DFT results

We ran MACE-MPA-0 (machine-learned potential) on CuMn₂As₂O₈ [P1̄] (keeping the CuZn₂As₂O₈ lattice) (remark: without LO-TO splitting) and found that its highest optical phonon frequency at Γ is 817 cm-1.
When InB₄As₂P₃ [R3m] is calculated with DFT-PBEsol (remark: without LO-TO splitting), the highest optical phonon frequency at Γ is 752 cm-1.
We ran DFT-PBEsol on Hf₃NbCN₃ [Pm3̄m] (remark: without LO-TO splitting) and found that its highest optical phonon frequency at Γ is 604 cm-1.
When CaSc₂O₄ (calcium scandium oxide) [P2₁/m] is calculated with DFT-r2SCAN (remark: without LO-TO splitting), the highest optical phonon frequency at Γ is 602 cm-1.
When AlIn₃N₂PAs [P1] (-3% axial strain in the [001] direction) is calculated with DFT-HSE06 (remark: without LO-TO splitting), the highest optical phonon frequency at Γ is 674 cm-1.
We ran DFT-PBEsol on B₂NP [R3m] ((101̄0) biaxial strain, ε = +4.5%) (remark: without LO-TO splitting) and found that its highest optical phonon frequency at Γ is 874 cm-1.
When Pb₂TeBr₂ [R3̄m] (keeping the Pb₂SeBr₂ lattice) is calculated with DFT (LDA) (remark: without LO-TO splitting), the highest optical phonon frequency at Γ is 155 cm-1.
We ran PET-MAD-S 1.6+D3(BJ) (machine-learned potential) on NaTaN2 [I-42d] (remark: without LO-TO splitting) and found that its highest optical phonon frequency at Γ is 874 cm-1.
We ran PET-MAD-S 1.6+D3(BJ) (machine-learned potential) on In₃Al₂AsSb₄ [R3m] (remark: without LO-TO splitting) and found that its highest optical phonon frequency at Γ is 356 cm-1.
We ran SevenNet-0 (machine-learned potential) on Na₂AcYSe₄ [P2/m] (remark: without LO-TO splitting) and found that its highest optical phonon frequency at Γ is 173 cm-1.
We ran PET-MAD-S 1.6 (machine-learned potential) on HgZn4Se4Te [Imm2] (remark: without LO-TO splitting) and found that its highest optical phonon frequency at Γ is 226 cm-1.
We ran r²SCAN+D4 on Sr₂SeS₂ [C2/m] (remark: without LO-TO splitting) and found that its highest optical phonon frequency at Γ is 260 cm-1.
When NaIrSe₂ [R3m] is calculated with PET-MAD-S 1.6 (machine-learned potential) (remark: without LO-TO splitting), the highest optical phonon frequency at Γ is 212 cm-1.
We ran DFT-PBEsol on Cu3Ag [Cmmm] (remark: without LO-TO splitting) and found that its highest optical phonon frequency at Γ is 253 cm-1.
When CaCdAsH [P6₃mc] is calculated with GAM (remark: without LO-TO splitting), the highest optical phonon frequency at Γ is 1201 cm-1.
When Sr4N2ClI [R-3m] is calculated with DFT-r2SCAN (remark: without LO-TO splitting), the highest optical phonon frequency at Γ is 433 cm-1.